First-principles data

* a-SiO2 with a surface OH coverage of 4.1 per nm², reaction O-H* + MoCl5 → O-MoCl4* + HCl at a full inhibitor layer of bis(dimethylamino)dimethylsilane (bound by SiMe2(NMe2)2 + H* → SiC4H12N* + C2H7N; 2.1 per nm²), 1.45 nm² supercell: r²SCAN+rVV10 (remark: one patch of a glass that a learned potential made; the slab has a lower form) reacting H–Cl bond distance at the saddle point 1.50 angstrom, reacting Mo–O bond distance at the saddle point 1.99 angstrom, reacting O-H distance at the transition state, shortest of 3 1.01 angstrom, longest of the 3 reacting O–H distances at the transition state 1.53 angstrom, reacting Mo–Cl bond distance at the saddle point 2.61 angstrom
* a-Al2O3 with a surface OH coverage of 7.2 per nm², reaction O-H* + MoCl5 → O-MoCl4* + HCl at a full inhibitor layer of acetylacetone (enol) (bound by Hacac + OH* → C5H7O2* + H2O; 3.6 per nm²), less one molecule per cell,, 1.11 nm² supercell: r²SCAN+rVV10 (remark: one patch of a glass that a learned potential made; the slab has a lower form) reacting H–Cl bond distance at the saddle point 1.62 angstrom, reacting Mo–O bond distance at the saddle point 1.78 angstrom, reacting O–H bond distance at the saddle point 1.15 angstrom, reacting Mo–Cl bond distance at the saddle point 2.98 angstrom